At the RPBE ΔSCF on r2SCAN+rVV10 geometries level, a C atom (bonded to H, 2 C and Hf; one of 9 alike) of intact adsorbed HfCp2Cl2 on bare Ru(0001) surface (coverage 0.99 per nm²) (remark: its lab check passed, but had no case like this; at best metastable, as a reacted form is lower) shows an E_B(C 1s) (E_F = 0, calibrated to one experimental line) of 284.59 eV.

At the r2SCAN ΔSCF on r2SCAN+rVV10 geometries level, a C atom (in C10H24N3W; bonded to N and 3 C; one of 2 alike) of the adsorbed product of the step N-H* + W(NtBu)2(NMe2)2 → N-W(NtBu)2(NMe2)* + HNMe2 on β-Si3N4 (0001) with surface densities of 6.0 nm⁻² for NH2 and 6.0 nm⁻² for NH (coverage 0.67 per nm²) (remark: its lab check passed, but had no case like this; the product may have lower forms) shows a C 1s core-electron binding energy (CEBE) from the adsorbate-free substrate's vacuum level on a scale anchored to one measured line of 290.13 eV.

At the r2SCAN ΔSCF on r2SCAN+rVV10 geometries level, a C atom (bonded to H and 2 O) of intact adsorbed HCOOH on O-covered Mo(110) (0.50 ML, threefold sites, 2×1) (coverage 0.89 per nm²) (remark: at best metastable, as a reacted form is lower) shows an E_B(C 1s) (E_F = 0, calibrated to one experimental line) of 287.45 eV.

According to r2SCAN ΔSCF on r2SCAN+rVV10 geometries, a C atom (in a molecule with no bond to the surface; bonded to 2 C and N) of intact adsorbed aniline on α-cristobalite SiO2(101) surface with 2.4 OSi(CH3)3 and 2.4 OH groups per nm² (coverage 0.61 per nm²) (remark: its lab check passed, but had no case like this; one of several forms of this termination) has a C 1s core-electron binding energy (CEBE) from the adsorbate-free substrate's vacuum level on a scale anchored to one measured line of 290.38 eV.